First-principles data

monoclinic Ag$_{2}$GeS$_{3}$ (space group Cc) by DFT-PBEsol -> compression modulus 62 GPa
rhombohedral LuScO$_{2}$ (space group R$\bar{3}$m), S on the O site, 12.5% S by DFT-r2SCAN -> lattice parameter a 3.514 angstrom, c 19.04 angstrom, avg. dopant–NN distance (4 neighbors) 2.444 angstrom, change in average atomic volume 6.995 %
tetragonal Sr$_{2}$Pd (space group I4/mcm), (100) facet, 11.1 Å film by DFT-PBEsol -> electronic DOS in a window of about ±0.2 eV centered on the Fermi energy 0.542 states/eV per atom
hexagonal Mg$_{2}$Mo$_{3}$O$_{8}$ (space group P6$_{3}$mc), Si on the O site (next to 2 Mg and 2 Mo), 1 in 16 by DFT (LDA) (remark: doubtful: the cells may differ in a second way, such as a distortion that only some of them made, so their differences needn't come from the stated change) -> electronic DOS in a window of about ±0.4 eV centered on the Fermi energy 0.214 states/eV per atom
Cd2Hg2SeTe2S (space group Cm) by Stillinger-Weber (force field) -> speed of sound (shear waves, polycrystal) 1.721 km s⁻¹, Debye temperature Θ$_{D}$ from the average sound velocity 184.6 K
orthorhombic ZrRhAs (space group Pnma), (010) facet, 3.9 Å film by DFT-HSE06 -> electronic DOS in a window of about ±0.2 eV centered on the Fermi energy 0.504 states/eV per atom
monoclinic ZrSnS$_{4}$ (space group P2$_{1}$), vanadium on the Zr site, 1 in 4 by GW (G0W0 from r²SCAN) -> calculated widest DOS gap near the Fermi level E$_{F}$ 0.831 eV, calculated HOMO-LUMO gap 0.831 eV
MgCd5S2Se4 (space group R3), neutral S vacancy (next to 4 Cd), 24-atom cell by DFT-r2SCAN -> mean outward relaxation of the nearest neighbours around the defect -0.359 angstrom, greatest distance moved by any host atom 0.674 angstrom